CoNi3Cu2 (P3m1, trigonal), +2.4% strain along [11-20], no Poisson relaxation | DFT (PBEsol) (remark: doubtful) | strain energy 6.406 meV/atom
Nb2Ni (P4/nmm), on the lattice of Nb2Pd | DFT (r2SCAN) | DOS near E_F (about ±0.2 eV) 0.998 states/eV per atom
orthorhombic Cr2B, under uniaxial strain of +4.5% in the [100] direction | DFT (r2SCAN) | longest B–X distance (X = first-shell neighbor) 2.275 Å | mean transverse strain ε_trans -0.907 %
Cs2NiTe2 (C2/m) | DFT (PBEsol) | formation energy -0.67 eV per atom
GaB4As3PSb (P1, triclinic), ε_biax = +2% in the (100) plane | BLYP | theoretical direct gap E_g,dir 2.015 eV
CoPtNi2Cu4 (I4mm) | HISS | magnetic moment per atom 0.53 μB per atom
AuTlTe2 (I-42d, tetragonal) | DFT (r2SCAN) | atomic volume 34.6 Å3/atom
ZrRuSi (P-62m, hexagonal) | DFT-LDA | DOS near E_F (about ±0.2 eV) 0.459 states/eV per atom
SiO2 (Ama2), at 8 GPa | DFT (PBEsol) | electron effective mass 0.50 m_e; vs lab value: SiO2 (amorphous): electron mass 0.5 m_e (film, tunnelling effective mass, thermally grown thin oxide, Fowler-Nordheim tunnelling)
MgSr (Pm-3m, cubic) | HSE12+SOC | DOS near E_F (about ±0.2 eV) 0.667 states/eV per atom | average electron speed at the Fermi level 6.717 10⁵ m/s | Hill-averaged shear modulus G_H 11.24 GPa | Young's modulus (Voigt–Reuss–Hill average) 28.31 GPa | elastic stiffness constant C11 26.23 GPa | elastic stiffness constant C12 16.32 GPa
Co6PdNi (Pmm2, orthorhombic) | EAM (force field) | atomic volume 11.6 Å3/atom
MgGa2GeO6 (R-3, rhombohedral) | DFT (r2SCAN) | formation energy -2.19 eV per atom
La6ZnCuAl6Si4 (P-62m, hexagonal) | DFT (r2SCAN) | volumetric mass density 5.119 g/cm^3 | mean distance to the closest neighbouring atom 2.836 Å | lattice constant a 7.262 Å | lattice constant c 8.783 Å | mean distance d_avg of the 9 nearest atoms from the Zn site 2.848 Å
NiRuF6 (P312, trigonal), -3% strain along [1-100], no Poisson relaxation | DFT (PBEsol) | magnetic moment per atom 0.50 μB per atom
Hf2Ni2AlAs (I-42d, tetragonal) | r2SCAN+rVV10 | atomic volume 16.5 Å3/atom
CuAl2O4 spinel | MVS | DOS near E_F (about ±0.4 eV) 0.420 states/eV per atom | spin polarization P close to the Fermi level -99.37 % | maximum site-projected spin moment 0.673 Bohr magnetons